Calculated properties

rev-vdW-DF2 run on amorphous SiO2 with 4.1 OH per nm², band of the symmetric C-H stretch of CH2 bonded to C and N (the lower in wavenumber of 2 such; one mode per cell) at the reacting site before the step (O)2Hf(NEtMe)2* + H2O → (O)2Hf(NEtMe)(OH)* + HNEtMe (earlier: Hf(NEtMe)4 binds at O-H and loses NEtMe as HNEtMe, then the grafted group loses NEtMe as HNEtMe to another O-H), 1.5 nm² cell (remark: such values missed their lab check in r2SCAN+rVV10; one small patch, and a learned potential made the glass) finished: harmonic normal-mode frequency = 2843 cm-1